Computed values

| compound | space group | system | theory | remark | result |
|---|---|---|---|---|---|
| Y4Au3Li | P4/mmm, #123 | - | HSEsol | without LO-TO splitting | maximum zone-center phonon frequency (no LO-TO splitting) 338 cm^-1 |
| Al4PAs2Sb | P-4m2, #115 | - | r²SCAN+D3(BJ) | - | atomic volume 23 A^3/atom |
| KGaSe2 | C2/c, #15 | under biaxial strain of +2.4% in the (001) plane | LDA | - | atomic volume 28 A^3/atom |
| NaSnSb | R3m | - | PBEsol | doubtful | lowest Γ-point phonon frequency excluding acoustic modes (imaginary reported as negative) 108.9 cm^-1 |